At the DFT (PBEsol) level, Zr2VAs2 (P4/nmm) shows a mean atomic volume of 17.4 Å³ per atom.